Simulation summary

Calculations on ethyl thiol on an unpassivated copper (100) surface (non-dissociative adsorption, θ = 0.99 nm⁻²) with vdW-DF2 yield a minimum S-Cu distance between adsorbate S and surface Cu of 2.49 angstrom.